crystal & symmetry & case & functional & remark & average DOS within approximately ±0.2 eV of the Fermi level [states/eV per atom] \\
\hline
Ti₄TaAl₅ & P4/mmm & (001) biaxial strain, ε∥ = +1.6%, ε⊥ = 0 & r²SCAN+rVV10 & - & 0.741 \\
Pt₇In & Fm3̄m & - & GGA-PBEsol & doubtful & 1.105 \\